Calculated properties

hybrid DFT (HSE06) predicts that H at an interstitial site neighboring a Si-on-N antisite in beta-Si3N4 (charge -1, spin 1/2, on the N site with 3 Si at a mean 1.74 Å, about C1 symmetry, nucleus: Si with 3 N at 1.71 to 1.79 Å and 1 Si at 2.14 Å, 2.14 Å from the atom with the most spin) (remark: this charge is never the stable one; the isotropic part lacks core polarization) has an isotropic hyperfine interaction with the ²⁹Si nucleus of 23.5 MHz and a b(²⁹Si) (A∥ = a + 2b) of -2.33 MHz.

hybrid DFT (HSE06) predicts that a substitutional B impurity neighboring a substitutional Al impurity in Si (charge -1, spin 1/2, about C3v symmetry, nucleus: Si with 1 B at 2.04 Å and 3 Si at 2.39 to 2.40 Å, 2.04 Å from the atom with the most spin, mean of 3 alike) (remark: probably depends on the cell's size; rough, as it's sensitive to the k-mesh; the isotropic part lacks core polarization) has an isotropic hyperfine interaction with the ²⁹Si nucleus of 12.1 MHz and a b(²⁹Si) (A∥ = a + 2b) of -1.69 MHz.

PBEsol on HSE06 geometries gives a C interstitial in 3C-SiC in F-43m (3C polytype, charge +1, spin 1/2, about D2 symmetry, nucleus: Si with 4 C at 1.83 to 1.87 Å, 1.83 Å from the atom with the most spin, mean of 4 alike) (remark: the isotropic part lacks core polarization) an isotropic hyperfine interaction with the ²⁹Si nucleus of -54.4 MHz and a b(²⁹Si) (A∥ = a + 2b) of -5.50 MHz.

hybrid DFT (HSE06) gives an Ir dopant on a Si site in quartz (SiO2) in P3_221 (charge -3, spin 1, about C1 symmetry, nucleus: Si with 4 O at 1.56 to 1.65 Å, 3.36 Å from the atom with the most spin) (remark: the ground state is unsure; the isotropic part lacks core polarization) an isotropic hyperfine interaction with the ²⁹Si nucleus of -5.05 MHz and a b(²⁹Si) (A∥ = a + 2b) of -0.98 MHz.